{"formula": "Ni2FeSnO6", "sg": "R3, no. 146", "xc": "r2SCAN+U", "formation energy [eV atom⁻¹]": -1.46}
{"formula": "ZnMn4O8", "sg": "R-3m, no. 166", "xc": "r2SCAN+U", "formation energy [eV atom⁻¹]": -1.81}
{"formula": "Ir3PdGe4", "sg": "Pm", "xc": "r2SCAN meta-GGA", "formation energy [eV atom⁻¹]": -0.39}
{"formula": "TlAgPuCl5", "sg": "C2/c", "xc": "r2SCAN+rVV10", "formation energy [eV atom⁻¹]": -1.67}
{"formula": "FeBrCl2", "sg": "Imma, no. 74", "xc": "r2SCAN+U+rVV10", "formation energy [eV atom⁻¹]": -0.85}
{"formula": "Sr7Bi3N2", "sg": "Cmmm, no. 65", "xc": "r2SCAN+rVV10", "formation energy [eV atom⁻¹]": -1.03}
{"formula": "Fe2Ir", "sg": "C2/m", "xc": "r2SCAN meta-GGA", "formation energy [eV atom⁻¹]": -0.10}
{"formula": "AgNb4P2S20", "sg": "C2/c, no. 15", "xc": "r2SCAN+rVV10", "formation energy [eV atom⁻¹]": -0.68}